DFT results

Formula & Space group & Case & Method & Surface energy γ [J/m^2] \\
\hline
Ba₂Nb₅O₉(201) surface & #123 & - & r2SCAN & 1.47 \\
LiBaLaTeO₆(101̄1) surface & #146 & - & r²SCAN+rVV10 & 0.97 \\
Y₈CoRhPd₆Sb₈(210) surface & #216 & - & r²SCAN+rVV10 & 1.45 \\
SrSn₂(112̄2) surface & #164 & - & r2SCAN & 0.55 \\
Mn3Be3C & Fd-3m & (331) surface & r2SCAN & 2.45 \\
Co7Zn & Fm-3m & (111) surface & r2SCAN & 2.10 \\
V₉InSn₂(202̄1) surface & #165 & - & PBEsol & 2.24 \\
ScCo₂Ge(110) surface & #225 & - & r2SCAN & 1.67 \\